Computed values

[r2SCAN+rVV10] orthorhombic CO₄Zn₂ (Cmcm, No. 63): theoretical density = 4.73 g/cm³, atomisation energy per atom = 4.78 eV/atom
[hybrid DFT (HSE06)] monoclinic Fe₂TiO₄ (iron orthotitanate) (C2/m, No. 12) (remark: the magnetic order is undecided): net magnetic moment μ = 1.14 Bohr magnetons per atom; vs lab value: Fe2TiO4 (ulvöspinel, Fd-3m): saturation moment per atom = 0.029 μB (in a saturating field, approximate; weak net moment of a nominal antiferromagnet)
[r2SCAN+DMFT at 600 K, paramagnetic] KBaNbMoO6 (I4122), double counting: following, bands: r2scan, kelvin: 600: charge gap of the paramagnetic DMFT solution = 0.0 eV
[hybrid DFT (HSE06)] orthorhombic lithium scandium vanadium oxide (LiScVO₄) (Cmcm, No. 63): theoretical band-gap energy = 2.62 eV
[DFT (r2SCAN)] monoclinic aluminum hafnium vanadium oxide (AlHfVO₆) (P2₁/m, No. 11): net magnetic moment μ = 0.00 Bohr magnetons per atom
[r2SCAN+U] YCrNbO6 (P2/c): ΔEf = -3.03 eV/atom
[DFT (r2SCAN)] monoclinic N₄Si₂Zr (P2₁/c, No. 14): theoretical density = 4.43 g/cm³, energy relative to the most stable decomposition products = 97 meV per atom, atomisation energy per atom = 6.24 eV/atom
[DFT (r2SCAN)] RuSi2O6 (C2/c): ΔEf = -2.26 eV/atom
[DFT (PBEsol)] monoclinic intermetallic MoCo(110) (P2₁/m, No. 11): E_vac − EF = 4.63 eV
[DFT (r2SCAN)] FeCoIr2 (P4mm): energy change from FM to the most stable non-FM ordering = -44 meV per magnetic atom
[r2SCAN+U] monoclinic nickel cobalt iridium oxide (NiCoIr₂O₆) (P2/m, No. 10): atomic volume = 10.3 Å3/atom
[DFT (r2SCAN)] cubic intermetallic ZrNbFe₄ (F-43m, No. 216): incompressibility = 151 GPa